* gaseous TaF2Cl3: PBE0-D3(BJ) dipole moment 0.00 D, HOMO energy -10.12 eV, calculated HOMO-LUMO gap 7.20 eV, zero-point energy 21.8 kJ/mol, standard entropy at 298 K 381 J/(mol K), harmonic wavenumber of the strongest infrared band 654 cm-1
* two-atom system of uncharged Tl and Pb in free space, lowest-energy state found, μ > 0 for Pb(δ+) polarity: scalar-relativistic r2SCAN dipole moment (1.6 Å apart) -0.20 D, dipole moment (1.8 Å apart) -0.40 D, dipole moment (2 Å apart) -0.57 D, dipole moment (2.2 Å apart) -0.14 D, dipole moment (2.4 Å apart) -0.44 D, dipole moment (2.6 Å apart) -0.84 D
* gaseous MoH(N(SiH3)2)Cp2: ωB97X-D3(BJ) dipole moment 5.02 D
* gaseous ZrCp2, name: bis(cyclopentadienyl)zirconium: ωB97M-V without VV10//ωB97X-D3(BJ) dipole moment 0.93 D
* gaseous AlF3(NH3): PBE0-D3(BJ) dipole moment 6.26 D, HOMO energy -10.42 eV, calculated HOMO-LUMO gap 9.27 eV, zero-point energy 123.6 kJ/mol, standard entropy at 298 K 336 J/(mol K), harmonic wavenumber of the strongest infrared band 886 cm-1
* two-atom system of uncharged Mg and Nb in free space, lowest-energy state found, μ > 0 for Nb(δ+) polarity: scalar-relativistic r2SCAN dipole moment (0.5 Å apart) 2.30 D, dipole moment (0.6 Å apart) 3.73 D, dipole moment (0.7 Å apart) 3.83 D, dipole moment (0.8 Å apart) 3.72 D, dipole moment (0.9 Å apart) 2.41 D, dipole moment (1 Å apart) 1.41 D
* gaseous Rh(acac)(chd), name: (acetylacetonato)(1,3-cyclohexadiene)rhodium: ωB97M-V without VV10//ωB97X-D3(BJ) dipole moment 0.22 D
* gaseous Al2(C12H22N2Si2)(Me)4 (C12H22N2Si2 has SMILES C[Si](C)(C)[N-]c1ccccc1[N-][Si](C)(C)C), from the crystal with space group P2/c, 2 formula units per primitive cell: rev-vdW-DF2 dipole moment 0.83 D, mean Al-C bond length 1.971 Å, mean Al-N bond length 2.019 Å